Simulation summary

| compound | symmetry | case | functional | remark | result | experiment |
|---|---|---|---|---|---|---|
| monoclinic TeZr2 | C2/m | - | GGA-PBEsol | - | volume 24 Å³ per atom | - |
| KO | Cmce | - | DFT-LDA | - | computed direct band gap 2.253 eV | - |
| monoclinic CaSnSr2Te4 | P2/m | - | HSE06 hybrid DFT | - | computed largest gap near EF 2.304 eV; computed gap between the highest occupied and lowest unoccupied levels 2.304 eV | - |
| trigonal CsMo2O8V | P-3 | niobium-on-molybdenum substitution (Nb_Mo), substitution level 1/6 | vdW-DF2 | - | total spin magnetic moment of the cell 5 μB; maximum local spin moment 1.377 μB | - |
| Au2BrI | - | freestanding sheet | HISS | doubtful | ionization potential 5.8 eV | - |
| tetragonal O3SnSr | I4/mcm | - | HLE17 | - | computed band-gap energy 2.1 eV | O3SnSr (Pnma): band gap = 4.16 eV |
| triclinic Cd6S4SeTe | P1 | - | r2SCAN0 | - | computed largest gap near EF 2.072 eV; computed gap between the highest occupied and lowest unoccupied levels 2.072 eV | - |
| tetragonal Fe6Ga2N | P4/mmm | chromium-on-iron substitution (Cr_Fe) (12-fold site), substitution level 1/24 | r2SCAN meta-GGA | doubtful | cell length a 3.772 Å; c-axis lattice parameter 7.404 Å; average bond length at the dopant site (12 nearest neighbors) 2.623 Å; relative change in volume per atom 0.278 % | - |
| hexagonal Al4Co2Sc3 | P-6 | neutral aluminum-on-scandium antisite (Al_Sc), periodic cell with 27 atoms | LDA (VWN) | - | DOS within ~0.4 eV of EF 0.619 states/eV per atom; spin polarisation near the Fermi level -3.41 %; total spin magnetic moment of the cell 0.684 μB; maximum local spin moment 0.229 μB | - |
| tetragonal Ag4Ti | I4/m | - | rev-vdW-DF2 | doubtful: it includes the strain energy of another functional's geometry | formation energy per atom 0.0 eV atom⁻¹ | - |
| tetragonal CrLi2NaO4 | I-42m | strontium-on-sodium substitution (Sr_Na), substitution level 1/4 | M06-SX | - | computed gap between the highest occupied and lowest unoccupied levels 0.000 eV; total spin magnetic moment of the cell 5 μB; maximum local spin moment 1.561 μB | - |
| (11-20)-oriented trigonal C4Hf2SiZr surface | P3m1 | slab thickness = 5.2 Å | GGA-PBEsol | - | surface energy 1.9 J/m² | - |
| Ir2Co5 | R-3m | Rh substituting for Co (site 2 of 3), 20% Rh | r2SCAN meta-GGA | - | DOS within ~0.4 eV of EF 1.017 states/eV per atom; spin polarisation near the Fermi level -47.63 %; total spin magnetic moment of the cell 9.498 μB; maximum local spin moment 2.072 μB | - |
| InGaS2 | P63mc | sheet, 3 layers | rev-vdW-DF2 | doubtful | ionization potential 6.5 eV | - |
| tetragonal Ge3RuSr | I4mm | - | HSE06 hybrid DFT | - | DOS within ~0.4 eV of EF 0.456 states/eV per atom | - |
| (110)-oriented orthorhombic HLiTe surface | Pmc2_1 | slab thickness = 3.7 Å | r2SCAN+D4 | doubtful: it includes the strain energy of another functional's geometry | surface energy 0.2 J/m² | - |